Q: What does optB88-vdW//rev-vdW-DF2 give for C2H5 adsorbed on CH2CHCHCH2-precovered Ru(0001) with 2.0 CH2CHCHCH2 per nm² (1.02 nm² cell) (remark: the same calculation in rev-vdW-DF2 missed its lab check on clean surfaces)?
A: The formation energy (against CH4(g) and H2(g)) is 0.90 eV and the change in adsorption energy from the clean surface (positive if weaker) is 0.07 eV.